Computed values

Compound & Symmetry & Case & Method & Result \\
\hline
FeAsP & P2/m, no. 10 & - & PBEsol & lowest ω_opt(Γ) (< 0 if imaginary) 152.2 cm-1 \\
Nb8Co4SnSb3 & Cm & -3.6% biaxial strain in the (100) plane & HSE06 & computed band-gap energy 0.00 eV \\